First-principles data

GGA-PBEsol predicts that TaVC2 (tantalum vanadium carbide) [No. 123] has a density of 10.62 g/cm³, a mean distance to the nearest neighbour of 2.150 Å, a lattice constant a of 3.050 Å, a lattice constant c of 4.300 Å and a mean distance from the Ta site to its 6 nearest neighbours of 2.154 Å.
GGA-PBE predicts that MgCuSn2H6 (magnesium copper tin hydride) [No. 38] has a density of 3.873 g/cm³, a mean distance to the nearest neighbour of 1.613 Å, a lattice constant a of 6.024 Å, a lattice constant b of 3.343 Å, a lattice constant c of 14.11 Å and a mean distance from the Cu site to its 4 nearest neighbours of 1.747 Å.
GGA-PBEsol predicts that dimanganese antimonide (Mn2Sb) [No. 129] (remark: not the ground state) has a density of 8.239 g/cm³, a mean distance to the nearest neighbour of 2.625 Å, a lattice constant a of 3.866 Å, a lattice constant c of 6.246 Å and a mean distance from the Mn site to its first shell of neighbours of 2.669 Å. As measured, it has a density of 7 g/cm³ and a = 4.08, c = 6.55 Å (C38).
GGA-PBE gives WNb2 [P-3m1] a density of 11.85 g/cm³, a mean distance to the nearest neighbour of 2.814 Å, a lattice constant a of 4.610 Å, a lattice constant c of 2.814 Å and a mean distance from the Nb site to its 8 nearest neighbours of 2.820 Å.
GGA-PBEsol predicts that CrRh3 [Pm-3m] has a density of 11.46 g/cm³, a mean distance to the nearest neighbour of 2.644 Å, a lattice constant a of 3.739 Å and a mean distance from the Cr site to its 12 nearest neighbours of 2.644 Å.
GGA-PBE predicts that tantalum nitride (TaN) [No. 194] has a density of 14.79 g/cm³, a mean distance to the nearest neighbour of 2.230 Å, a lattice constant a of 2.936 Å, a lattice constant c of 11.73 Å and a mean distance from the Ta site to its 6 nearest neighbours of 2.241 Å. Measurements on TaN (hexagonal) find a density of 13.7 g/cm³ (298 K).
GGA-PBEsol gives SeSi3O8 [C2] a density of 2.792 g/cm³, a mean distance to the nearest neighbour of 1.639 Å, a lattice constant a of 7.400 Å, a lattice constant b of 6.215 Å, a lattice constant c of 7.575 Å and a β of the conventional cell of 96.17 °.
r²SCAN predicts that HfTa intermetallic [No. 164] has a density of 14.79 g/cm³, a mean distance to the nearest neighbour of 3.027 Å, a lattice constant a of 3.027 Å, a lattice constant c of 10.17 Å and a mean distance from the Hf site to its 12 nearest neighbours of 3.071 Å.